formula, symmetry, functional, result
orthorhombic silver thiocyanate, -, DFT (r2SCAN), elastic constant C44 3.1 GPa; elastic constant C55 4.9 GPa; elastic constant C66 10.2 GPa
Cs2Ce2S5, Cmce, r2SCAN+rVV10, elastic constant C11 73.5 GPa; elastic constant C12 18.1 GPa; elastic constant C13 18.4 GPa; elastic constant C22 79.3 GPa; elastic constant C23 49.2 GPa; elastic constant C33 79.2 GPa
Ba2TiS4, P21/c, r2SCAN+rVV10, elastic constant C46 -1.0 GPa
Ca(OH)2, P21/c, DFT (r2SCAN), elastic constant C44 37.4 GPa; elastic constant C55 37.9 GPa; elastic constant C66 37.8 GPa; elastic constant C15 27.9 GPa; elastic constant C25 -1.6 GPa; elastic constant C35 0.1 GPa